{"compound": "Zn2SnGeP4", "space_group": "I-4", "method": "GW (G0W0 from r2SCAN)", "calculated minimum direct band gap [eV]": 2.01, "quasiparticle residue at the top of the valence band": 0.77, "Z_CBM": 0.78, "calculated fundamental gap including spin–orbit effects [eV]": 1.91, "calculated min. direct gap (incl. SOC) [eV]": 1.98}
{"compound": "Cs2RhBr2F4", "space_group": "I4/mmm", "method": "DFT-HSE06", "calculated minimum direct band gap [eV]": 1.71}
{"compound": "KTi4Cl11", "space_group": "P1", "method": "DFT-HSE06", "calculated minimum direct band gap [eV]": 0.90}
{"compound": "ordered Rb0.75K0.25F", "space_group": "Pm-3m", "method": "DFT-r2SCAN", "calculated minimum direct band gap [eV]": 6.37}
{"compound": "CsNiO2", "space_group": "C2/m", "method": "DFT-HSE06", "calculated minimum direct band gap [eV]": 3.00}
{"compound": "α-LiNH2", "space_group": "I-4", "method": "GW (G0W0 from r2SCAN)", "calculated minimum direct band gap [eV]": 6.82, "quasiparticle residue at the top of the valence band": 0.80, "Z_CBM": 0.85}
{"compound": "HfNbO4", "space_group": "I4_1md", "method": "DFT-HSE06", "calculated minimum direct band gap [eV]": 1.53}
{"compound": "CdZnTiO4", "space_group": "Cmcm", "method": "DFT-HSE06", "calculated minimum direct band gap [eV]": 4.40, "calculated fundamental gap including spin–orbit effects [eV]": 4.16}
{"compound": "C9H16B9NO", "space_group": "P-1", "method": "DFT-HSE06", "calculated minimum direct band gap [eV]": 3.86, "calculated fundamental gap including spin–orbit effects [eV]": 3.83}
{"compound": "SrAs", "space_group": "P-62m", "method": "DFT-HSE06", "calculated minimum direct band gap [eV]": 1.52, "calculated fundamental gap including spin–orbit effects [eV]": 0.58}
{"compound": "CaUO3", "space_group": "Pmma", "method": "DFT-HSE06", "calculated minimum direct band gap [eV]": 2.30}
{"compound": "K2TlRhCl8", "space_group": "P2/m", "method": "DFT-HSE06", "calculated minimum direct band gap [eV]": 2.48, "calculated fundamental gap including spin–orbit effects [eV]": 2.38, "calculated min. direct gap (incl. SOC) [eV]": 2.49}
{"compound": "ordered Sr0.5Ca0.5Te", "space_group": "R-3m", "method": "DFT-HSE06", "calculated minimum direct band gap [eV]": 3.36, "calculated fundamental gap including spin–orbit effects [eV]": 2.04, "calculated min. direct gap (incl. SOC) [eV]": 3.12}
{"compound": "AgIn2Te3At", "space_group": "Cm", "method": "DFT-HSE06", "calculated minimum direct band gap [eV]": 1.10, "calculated fundamental gap including spin–orbit effects [eV]": 0.87, "calculated min. direct gap (incl. SOC) [eV]": 0.87}
{"compound": "CsBaErO3", "space_group": "Cmcm", "method": "DFT-HSE06", "remark": "4f levels left out", "calculated minimum direct band gap [eV]": 4.39}
{"compound": "HfTi2Ni4Sb4", "space_group": "I-42m", "method": "DFT-HSE06", "calculated minimum direct band gap [eV]": 1.41, "calculated fundamental gap including spin–orbit effects [eV]": 0.87, "calculated min. direct gap (incl. SOC) [eV]": 1.39}